LaRh4In6 (I-42m), (001) surface, 14.9 Å film
functional: HSE06
remark: doubtful: it includes the strain energy of another functional's geometry
surface energy: 1.15 J/m²

TiTa (P4/nmm), (100) surface, 8.2 Å film
functional: r2SCAN+SOC
surface energy: 2.11 J/m²